formula & space group & theory & result \\
\hline
HgRhPuO$_{6}$ & P$\bar{3}$1c & DFT-r2SCAN & 5f orbital population per Pu atom (occupied states) 4.8; Pu 5f-band center vs. VBM (occupied states) -2.61 eV; 2p orbital population per O atom (occupied states) 4.6; O 2p-band center vs. VBM (occupied states) -3.82 eV \\
Ba$_{6}$Sb$_{2}$PN & P2$_{1}$/c & DFT-HSE06 & calculated VBM–CBM gap 1.4 eV \\
Cu(BF$_{4}$)F & P4/n & r2SCAN+U & abs(C$_{Q}$) for B 0.135 MHz; highest nuclear quadrupole resonance frequency of boron 0.068 MHz \\
Sc$_{6}$IrSn$_{2}$ & P$\bar{6}$2m & DFT-r2SCAN & electronic density of states N(E$_{F}$) with SO coupling 0.69 per eV per atom \\
CuIn5 & I4/mcm & DFT-r2SCAN & electronic DOS at the Fermi energy 0.39 per eV per atom \\
HfRh$_{5}$Al$_{4}$ & P4/mmm & DFT-r2SCAN & interband ε$_{2}$ averaged over 800–2500 nm 27 \\
V$_{3}$B$_{4}$ & Immm & DFT-r2SCAN & L* (CIELAB colour) 78; CIELAB a* 0.00; CIELAB b* 5; chroma in the CIE L*a*b* colour space 5 \\
RbAlSiO$_{4}$ & P6$_{3}$ & DFT-r2SCAN & abs(C$_{Q}$) for Al 1.38 MHz; highest nuclear quadrupole resonance frequency of aluminum 0.414 MHz; electric field gradient (EFG) V$_{zz}$ at silicon nuclei 0.35 ×10²¹ V/m²; silicon electric field gradient (EFG) asymmetry parameter 0.00 \\
CsLiSiAs$_{2}$ & Cmme & r2SCAN+rVV10 shifted to the HSE06 gap & RI at 589 nm (along a) 3.25; b-axis refractive index at 589 nm 2.69; c-axis refractive index at 589 nm 2.94 \\
CeOS & P4/nmm & DFT-r2SCAN & basal-plane hole effective mass 0.48 m0; m$_{h}$* along c 0.73 m0 \\
Sr3Mg2Al7 & R-3m & DFT-r2SCAN & interband contribution to ε$_{2}$ at 3 eV 13; interband contribution to ε$_{2}$ at 5 eV 3.4 \\
Ta$_{3}$BC$_{2}$ & I4/mmm & DFT-r2SCAN & bulk elastic modulus 314 GPa \\
Ca$_{5}$Zn & P4/mmm & DFT-r2SCAN & mean Ca Bader volume 34.3 Å^3; mean Zn Bader volume 47.8 Å^3 \\
ZrVCo & Amm2 & DFT-r2SCAN & (ρλ)_max (worst transport axis) 42.8 ×10⁻¹⁶ Ω m² \\
AuAsO$_{3}$ & C2/m & DFT-r2SCAN & 2p orbital population per O atom (occupied states) 4.8; DOS-weighted average of E − E$_{F}$ over occupied O 2p states -5.46 eV \\
ZnF$_{2}$·2H$_{2}$O & C2/m & r2SCAN+rVV10 & energy separation between the two highest valence bands 0.08 eV \\